First-principles data

Calculations on a neutral H interstitial defect in Sr2Pt3Sn (space group R-3m, no. 166) (24-atom supercell, referenced to the pure elements) with DFT-LDA (remark: doubtful: it includes the strain energy of another functional's geometry) yield a formation energy of -0.41 eV.
With DFT-LDA, we obtain for a neutral missing Se atom (site 3 of 3) in Zn6SSe5 (space group Pmm2, no. 25) (24-atom supercell, referenced to the pure elements) (remark: doubtful: it includes the strain energy of another functional's geometry) a formation energy of 4.22 eV.